According to r2SCAN meta-GGA, Pb substituting for W in W (Im-3m) (1 in 54) (remark: doubtful) has a substitutional energy of 3.09 eV.
According to HSE06 hybrid DFT, In substituting for Ga (5-fold site) in Ca2CuGa3Al4 (C222) (1 in 9) has a density of states N(E) averaged over approximately EF ± 0.4 eV of 0.220 states/eV per atom.
According to r2SCAN meta-GGA, Ti_Nb^{×} in trigonal NbTi3Zr2N6 (No. 156) (calculated in a cell of 48 atoms) (remark: doubtful: the cells may differ in a second way, such as a distortion that only some of them made, so their differences needn't come from the stated change) has a density of states N(E) averaged over approximately EF ± 0.4 eV of 0.385 states/eV per atom.
At the BEEF-vdW level, As substituting for S (next to 3 Cd and 1 Mg) in Mg2Cd3HgS6 (Cm) (1 in 18) shows a total magnetization of the cell of 0.999 μB and a largest on-site spin moment of 0.243 μB.
According to TPSS, orthorhombic Y8O3N3 (No. 21) (remark: doubtful: it includes the strain energy of another functional's geometry) has a ΔEf of -2.04 eV per atom.
According to DFT (PBEsol), tetragonal Sc4YN5 (No. 87) has a cell volume per atom of 11.8 A^3/atom.
At the BEEF-vdW level, a (110)-oriented tetragonal Pd4RuSc5 surface (No. 123) (d_slab = 6.9 Å) (remark: doubtful) shows a density of states N(E) averaged over approximately EF ± 0.2 eV of 0.790 states/eV per atom.
According to HSE06 hybrid DFT, a neutral Sb vacancy in SrPtSb (P-6m2) (24-atom cell, from the pure elements) (remark: doubtful: it includes the strain energy of another functional's geometry) has a defect formation energy of 3.04 eV.
According to r2SCAN meta-GGA, a (110)-oriented cubic ZnAuGe surface (No. 216) (d_slab = 6.4 Å) has a calculated E_gap of 0.00 eV.
At the rev-vdW-DF2 level, a nanosheet of monoclinic SnZrSe4 (No. 12) (2-layer stack) shows an E_vac − EF of 6.08 eV.
At the DFT (PBEsol) level, Ti_Ag^{×} (4-fold site) in rhombohedral Ag3Ti3S8 (No. 166) (calculated in a cell of 28 atoms) shows a density of states N(E) averaged over approximately EF ± 0.4 eV of 0.461 states/eV per atom.
At the HSE06+D3(BJ) level, P_S in monoclinic NiN2S2 (No. 12) (25% P doping) shows a calculated widest DOS gap near the Fermi level EF of 0.231 eV and a calculated gap between the highest occupied and lowest unoccupied levels of 0.000 eV.